Simulation summary

When cubic SrSi₂ is calculated with r2SCAN meta-GGA, the reflection dip wavelength λ_dip is 460 nm and the minimum reflectance of the dip is 49 %. When AgGa in No. 59 is calculated with r2SCAN meta-GGA, the reflection dip wavelength λ_dip is 490 nm and the minimum reflectance of the dip is 73 %.